Calculated properties

| crystal | space group | functional | ΔHf [eV per atom] |
|---|---|---|---|
| monoclinic La2CuAgPt4Zn4 | P2/m | SevenNet-0 (machine-learned potential) | -0.67 |